Simulation summary

| compound | system | theory | remark | distance from O to the nearest host atom [Å] | coordination number of O |
|---|---|---|---|---|---|
| added oxygen atom in amorphous TiB$_{2}$ | lowest-energy site, averaged over cells | r2SCAN | a most stable site has a host atom moved to another place, and a lower one may have been missed; a learned potential made the glass | 1.78 | 4.3 |